Computed values

We ran PET-OMat-S (machine-learned potential) on NpNi₂ in R-3m (ε = +1.5% along [0001], all other strain components zero) and found that its ΔE vs. the undeformed cell is 5.688 meV per atom and its uniaxial stress (tension positive) is 2.418 GPa.

When C2I4O2Pt2 in C2/c (-2.25% biaxial strain in the (001) plane) is calculated with rVV10, the ΔE vs. the undeformed cell is 1.032 meV per atom and the ⟨σ∥⟩ (tension positive) is -0.246 GPa.

When BiBr₃ in P2₁/c (ε = +1% along [010], all other strain components zero) is calculated with rev-vdW-DF2, the ΔE vs. the undeformed cell is 0.130 meV per atom and the uniaxial stress (tension positive) is 0.218 GPa.

When Ga₃Al₂P₄Sb in R3m ((11-20) biaxial strain, ε = -0.75%) is calculated with GFN1-xTB (tight binding), the ΔE vs. the undeformed cell is 0.937 meV per atom and the ⟨σ∥⟩ (tension positive) is -0.946 GPa.

We ran LDA on gray As in R-3m ((0001) biaxial strain, ε = +1.2%) and found that its ΔE vs. the undeformed cell is 3.071 meV per atom and its ⟨σ∥⟩ (tension positive) is 2.037 GPa.

We ran PBEsol on CsBiSSe in R3m (-1.6% biaxial strain in the (0001) plane) and found that its ΔE vs. the undeformed cell is 3.282 meV per atom and its ⟨σ∥⟩ (tension positive) is -1.072 GPa.

We ran SevenNet-l3i5 (machine-learned potential) on UCu2P2 in P-3m1 (+0.75% biaxial strain in the (10-10) plane) and found that its ΔE vs. the undeformed cell is 0.903 meV per atom and its ⟨σ∥⟩ (tension positive) is 1.169 GPa.

We ran OFR2 on Ge₄STe₃ in R3m (+1% (0001) biaxial strain, out-of-plane dimension fixed) and found that its ΔE vs. the undeformed cell is 0.866 meV per atom and its ⟨σ∥⟩ (tension positive) is 0.999 GPa.

We ran PBEsol on Na₂CrO₄ in R-3 ((0001) biaxial strain, ε = +0.5%) and found that its ΔE vs. the undeformed cell is 0.148 meV per atom and its ⟨σ∥⟩ (tension positive) is 0.314 GPa.

When BaCF in C2/m (under +1.5% shear between [100] and [010]) is calculated with PET-MAD-S 1.6 (machine-learned potential), the ΔE vs. the undeformed cell is 0.441 meV per atom and the shear stress component is 0.404 GPa.

We ran SevenNet-0 (machine-learned potential) on CrB₂ in R-3m ((10-10) biaxial strain, ε = +1.2%) and found that its ΔE vs. the undeformed cell is 2.448 meV per atom and its ⟨σ∥⟩ (tension positive) is 4.378 GPa.

When Pb₄CdS₃Se₂ in R3m ((11-20) biaxial strain, ε = -0.75%) is calculated with PBEsol, the ΔE vs. the undeformed cell is 0.878 meV per atom and the ⟨σ∥⟩ (tension positive) is -0.696 GPa.

We ran EAM (force field) on Fe₅Pt₄Ni in Pmmm (+3.6% (001) biaxial strain, out-of-plane dimension fixed) and found that its ΔE vs. the undeformed cell is 39.51 meV per atom and its ⟨σ∥⟩ (tension positive) is 13.24 GPa.

When MnPd₅As in P4/mmm (-3% (001) biaxial strain, out-of-plane dimension fixed) is calculated with PBEsol (remark: not the ground state; doubtful), the ΔE vs. the undeformed cell is 36.94 meV per atom.

We ran MACE-MPA-0 (machine-learned potential) on SnGe₅ in P2₁/m ((001) biaxial strain, ε = +1%) and found that its ΔE vs. the undeformed cell is 1.925 meV per atom and its ⟨σ∥⟩ (tension positive) is 1.203 GPa.

We ran CHGNet 0.3.0 (machine-learned potential) on tetragonal LaVO₄ ((001) biaxial strain, ε = +2.25%) and found that its ΔE vs. the undeformed cell is 5.380 meV per atom and its ⟨σ∥⟩ (tension positive) is 2.439 GPa.